{"formula": "dissociation of Ta(NH)Cl4* into Ta(NH)Cl3* and Cl* on N-terminated ε-TaN(10-11)", "xc": "harmonic transition-state theory on r2SCAN+rVV10//rev-vdW-DF2", "remark": "the same calculation in rev-vdW-DF2 missed its lab check on barriers; the path may not begin at the reactant's pose", "log10 of the site-normalized backward rate constant in s⁻¹ at unit coverages, 300 °C": 0.3}
{"formula": "gaseous POF3", "case": "name: phosphoryl fluoride", "xc": "ωB97X-D3(BJ)", "energy of zero-point vibrations [eV]": 0.396, "lowest harmonic wavenumber ν̃_min [1/cm]": 329, "highest normal-mode frequency (harmonic) [1/cm]": 1437}
{"formula": "TiO2 (rutile)", "case": "(100) film at +0.5% biaxial strain, space group Pnnm", "xc": "r2SCAN+rVV10", "remark": "not checked against measurements", "average Ti bond length [Å]": 1.957, "shortest nearest-neighbour bond length at Ti sites [Å]": 1.950, "effective coordination number of Ti": 6, "maximum titanium offset with respect to its site in the ideal structure [Å]": 0.00, "maximum oxygen offset with respect to its site in the ideal structure [Å]": 0.02}
{"formula": "gas-phase dissociation Ru(EtCp)Me(CO)2⁻ → RuMe(CO)2 + EtCp⁻", "xc": "ωB97M-V//ωB97X-D3(BJ)", "remark": "not checked against measurements", "energy of dissociation at 0 K [eV]": 2.60}
{"formula": "gas-phase dissociation c-C4F8⁺ → c-C4F7 + F⁺", "case": "parent molecule: octafluorocyclobutane", "xc": "ωB97M-V//ωB97X-D3(BJ)", "remark": "not checked against measurements", "energy of dissociation at 0 K [eV]": 11.04}
{"formula": "CH2N(C)CH2* → CH2NC* + CH2* over Ni-terminated δ-Ni2Si (100) (b < a < c)", "xc": "harmonic transition-state theory on RPBE//rev-vdW-DF2", "log10(k_f/s⁻¹) at 200 °C": 4.3, "log10(k_f/s⁻¹) at 300 °C": 6.0, "log10(k_f/s⁻¹) at 400 °C": 7.3, "log10 of the site-normalized backward rate constant in s⁻¹ at unit coverages, 300 °C": -1.8}
{"formula": "a free-standing (010) film of 10 cation layers cut from β (C2/m) Ga2O3", "case": "indexed on a 12.2 × 3.0 × 5.8 Å cell, with 4 H2O taken up on each face per 69 Å² cell", "xc": "r2SCAN+rVV10", "remark": "not checked against measurements; sensitive to the arrangement of H", "unsigned vacuum potential jump ΔV_vac between opposite faces [eV]": 0.00}
{"formula": "van der Waals stack of two identically oriented BN monolayers in the Ab Bc arrangement", "case": "biaxial strain ε = +4%, site order: bottom to top, uppercase = anion", "xc": "rev-vdW-DF2 with spin-orbit coupling", "remark": "not checked against measurements", "E_VBM(K) − E_vac (top side) [eV]": -6.016, "fraction of the VBM state localized on layer 1 from the bottom [%]": 100, "fraction of the VBM state localized on layer 2 from the bottom [%]": 0.00, "E_CBM at K w.r.t. the vacuum above the top surface [eV]": -1.812, "projected weight of the lowest-energy conduction band state on layer 1 from the bottom [%]": 0.00, "projected weight of the lowest-energy conduction band state on layer 2 from the bottom [%]": 100}
{"formula": "gaseous GaMe3", "case": "name: trimethylgallium (TMGa)", "xc": "PBE0-D3(BJ)//ωB97X-D3(BJ)", "remark": "not checked against measurements", "adiabatic ionization energy (AIE) [eV]": 8.44}
{"formula": "polar orthorhombic (Pca21) Hf0.5Zr0.5O2 with La on 3.12% of the cation sites, Y on 3.12% of the cation sites and compensating vacancies on 1.56% of the O sites", "case": "stress-free, one quasi-random Hf15Zr15LaYO63 cell, lowest unconstrained path found for polarization reversal in 32 formula units", "xc": "r2SCAN+rVV10", "remark": "not checked against measurements", "polarization switching barrier [meV per formula unit]": 40.7}
{"formula": "CFClBr2 → CClBr2 + F (gas phase)", "xc": "B2GP-PLYP-D3(BJ)//ωB97X-D3(BJ)", "remark": "not checked against measurements", "bond dissociation energy (BDE) at 0 K [eV]": 4.34}
{"formula": "Ru(0001)-p(2×2)-O (θ = 1/4, hcp sites)", "case": "Ru atom (bonded to 10 C) of intact adsorbed RuCp2, coverage = 0.99/nm2", "xc": "r2SCAN+rVV10", "smallest bond length d(Ru–C) [Å]": 2.16, "largest bond length d(Ru–C) [Å]": 2.20, "vertical distance above the highest heavy atom of the adsorbate-free surface [Å]": 3.1}